Simulation summary

Crystal; System; Functional; Remark; Result
amorphous In-Ga-Zn oxide (In:Ga:Zn = 1:1:2); "O atom (neighbours Zn at 1.88 Å (which has 3 O), Zn at 2.09 Å (4 O), In at 2.13 Å (5 O), In at 2.26 Å (6 O); 2.23 Å from the defect) at an O vacancy (charge +2; the missing O was bonded to 1 Ga and 2 Zn; nearest metals Zn at 1.9 Å, Zn at 2.1 Å, Ga at 2.6 Å, Ga at 3.1 Å and Zn at 3.2 Å), 1 eV broadening, energy scale calibrated to ZnO's measured peak"; r2SCAN with a full core hole; "such values missed their lab check; a learned potential made the glass"; "oxygen K-edge XAS onset (0.25 Mb cross-section threshold) 531.49 eV; O K-edge XAS intensity-weighted average energy (IWAE, 528–548 eV) 538.53 eV; E_peak (O K-edge XAS, peak 1 of 3) 532.7 eV; position of the 2nd of 3 oxygen K-edge absorption peaks 537.2 eV; O K-edge XAS peak energy E_peak (3rd of 3) 541.9 eV"
amorphous In-Ga-Zn oxide (In:Ga:Zn = 1:3:2); O atom (neighbours Ga at 1.85 Å (which has 4 O), Ga at 1.89 Å (4 O), Zn at 1.98 Å (4 O)), defect-free, quenched sample 1, 1 eV broadening, energy scale calibrated to ZnO's measured peak; r2SCAN with a full core hole; "such values missed their lab check; a learned potential made the glass"; "oxygen K-edge XAS onset (0.25 Mb cross-section threshold) 532.73 eV; O K-edge XAS intensity-weighted average energy (IWAE, 528–548 eV) 538.50 eV; E_peak (O K-edge XAS, peak 1 of 3) 535.2 eV; position of the 2nd of 3 oxygen K-edge absorption peaks 539.9 eV; O K-edge XAS peak energy E_peak (3rd of 3) 544.2 eV"
amorphous InGaZnO4; hydroxyl's O at interstitial H (charge +1); r2SCAN with half a core hole; "such values missed their lab check; a learned potential made the glass; some sites aren't minima in HSE06; some sites include a lasting rearrangement of the glass"; "mean O K-edge absorption onset over 61 sites (cross-section threshold 0.25 Mb, 1 eV broadening, calibrated to the measured ZnO peak) 533.69 eV; O K-edge onset (σ = 0.25 Mb, 1 eV broadening, calibrated to expt. ZnO peak, min. of 61 sites) 532.25 eV; O K-edge XAS leading-edge position at a cross section of 0.25 Mb, maximum over 61 absorbing sites, with 1 eV broadening and energies calibrated to the measured ZnO peak 534.78 eV; 1σ width of the distribution of O K-edge absorption onset energies over 61 sites 0.48 eV; mean O K-edge onset energy of the 4 sites coordinated by 1 Ga and 1 Zn (at a cross section of 0.25 Mb, 1 eV broadening, aligned to the experimental ZnO peak) 533.87 eV; mean O K-edge onset energy of the 7 sites coordinated by 1 Ga and 2 Zn (at a cross section of 0.25 Mb, 1 eV broadening, aligned to the experimental ZnO peak) 534.21 eV"
amorphous In-Ga-Zn oxide (In:Ga:Zn = 3:1:1); O atom (neighbours In at 2.10 Å (which has 6 O), In at 2.12 Å (5 O), In at 2.14 Å (6 O)), defect-free, quenched sample 3, 1 eV broadening, energy scale calibrated to ZnO's measured peak; r2SCAN with half a core hole; "such values missed their lab check; a learned potential made the glass"; "oxygen K-edge XAS onset (0.25 Mb cross-section threshold) 531.12 eV; O K-edge XAS intensity-weighted average energy (IWAE, 528–548 eV) 538.26 eV; E_peak (O K-edge XAS, peak 1 of 4) 533.3 eV; position of the 2nd of 4 oxygen K-edge absorption peaks 536.7 eV; O K-edge XAS peak energy E_peak (3rd of 4) 538.6 eV; X-ray absorption peak energy E_p (O K edge, 4th of 4 peaks) 544.9 eV"
non-crystalline In-Zn oxide of metal composition In:Zn = 1:3; O atom (neighbours Zn at 1.88 Å (which has 4 O), Zn at 1.98 Å (4 O), Zn at 2.05 Å (4 O), In at 2.28 Å (6 O)), pristine, quenched model 3, 1 eV broadening, energies calibrated against the measured ZnO peak; LAK with a full core hole on r2SCAN geometries; "such values missed their lab check; a learned potential made the glass"; "oxygen K-edge XAS onset (0.25 Mb cross-section threshold) 531.60 eV; O K-edge XAS intensity-weighted average energy (IWAE, 528–548 eV) 538.53 eV; E_peak (O K-edge XAS, peak 1 of 3) 534.8 eV; position of the 2nd of 3 oxygen K-edge absorption peaks 537.9 eV; O K-edge XAS peak energy E_peak (3rd of 3) 544.3 eV"
a-InGaZnO (In:Ga:Zn = 5:1:3); O atom (neighbours Zn at 1.96 Å (which has 4 O), In at 2.17 Å (6 O), In at 2.26 Å (6 O), In at 2.28 Å (6 O)), pristine, quenched model 1, 1 eV broadening, energies calibrated against the measured ZnO peak; r2SCAN with a full core hole; "such values missed their lab check; a learned potential made the glass"; "oxygen K-edge XAS onset (0.25 Mb cross-section threshold) 531.82 eV; O K-edge XAS intensity-weighted average energy (IWAE, 528–548 eV) 538.14 eV; E_peak (O K-edge XAS, peak 1 of 3) 533.7 eV; position of the 2nd of 3 oxygen K-edge absorption peaks 538.7 eV; O K-edge XAS peak energy E_peak (3rd of 3) 542.6 eV"
amorphous In-Ga-Zn oxide (In:Ga:Zn = 2:1:1); random O atom, defect-free; r2SCAN with a full core hole; "such values missed their lab check; a learned potential made the glass"; "site-averaged O K-edge XANES onset energy (4 sites with 3 In nearest neighbors, 0.25 Mb cross-section criterion, 1 eV broadening, energy scale aligned with the measured ZnO peak) 531.07 eV; mean O K-edge onset energy of the 5 sites coordinated by 3 In and 1 Zn (at a cross section of 0.25 Mb, 1 eV broadening, aligned to the experimental ZnO peak) 531.67 eV; site-averaged O K-edge XANES onset energy (5 sites with 4 In nearest neighbors, 0.25 Mb cross-section criterion, 1 eV broadening, energy scale aligned with the measured ZnO peak) 531.50 eV; mean O K-edge onset energy of the 3 sites coordinated by 1 In and 2 Ga (at a cross section of 0.25 Mb, 1 eV broadening, aligned to the experimental ZnO peak) 532.38 eV; O K-edge XAS centroid (528–548 eV, 1 eV broadening, calibrated to the measured ZnO peak, averaged over 32 sites) 538.42 eV; centroid energy E_c of the O K-edge X-ray absorption spectrum (integration window 528–548 eV, 1 eV broadening, measured ZnO peak as energy calibrant, smallest value for 32 sites) 538.07 eV"
amorphous In-Ga oxide (In:Ga = 1:1); O atom (neighbours In at 2.18 Å (which has 6 O), In at 2.21 Å (6 O), In at 2.28 Å (7 O), In at 2.30 Å (6 O)), defect-free, quenched sample 4, 1 eV broadening, energy scale calibrated to ZnO's measured peak; r2SCAN with a full core hole; "such values missed their lab check; a learned potential made the glass"; "oxygen K-edge XAS onset (0.25 Mb cross-section threshold) 531.50 eV; O K-edge XAS intensity-weighted average energy (IWAE, 528–548 eV) 537.82 eV; E_peak (O K-edge XAS, peak 1 of 3) 533.0 eV; position of the 2nd of 3 oxygen K-edge absorption peaks 537.9 eV; O K-edge XAS peak energy E_peak (3rd of 3) 547.1 eV"